crystal & symmetry & system & functional & result \\
\hline
PdTe2 & P-3m1 & - & DFT-PBEsol & N(E) within ~0.4 eV of EF 0.434 states/eV per atom \\
titanium monoaluminide & P3m1 & neutral vacant aluminum site (site 2 of 5), supercell of 40 atoms & MS-B86bl & N(E) within ~0.4 eV of EF 0.836 states/eV per atom \\
Ru₈GeSi₇ & P4/mmm & neutral vacant ruthenium site (next to 8 Si), supercell of 32 atoms & DFT-r2SCAN & N(E) within ~0.4 eV of EF 0.238 states/eV per atom \\
CdO & Fm-3m & As substituting for O, 6.25% As & DFT-PBEsol & N(E) within ~0.4 eV of EF 0.234 states/eV per atom \\
Mg-Pt-Ga compound MgPt₂Ga & I4/mmm & zinc substituting for magnesium, sublattice concentration 1/8 & DFT-PBEsol & N(E) within ~0.4 eV of EF 0.249 states/eV per atom \\
Ta-Co compound TaCo₇ & Fm-3m & neutral cobalt-on-tantalum antisite, supercell of 32 atoms & OFR2 & N(E) within ~0.4 eV of EF 0.986 states/eV per atom; degree of spin polarisation around EF -66.10 %; net spin magnetization integrated over the cell 42.51 μ_B; max. atomic spin moment ms 1.990 μ_B \\
Nb-Mo compound Nb₃Mo & Fmmm & - & DFT-r2SCAN & N(E) within ~0.4 eV of EF 1.055 states/eV per atom \\
Pt-Cu-Al compound Pt₂CuAl & P4/mmm & lithium substituting for aluminum, with 25% lithium & MVS & N(E) within ~0.4 eV of EF 0.303 states/eV per atom \\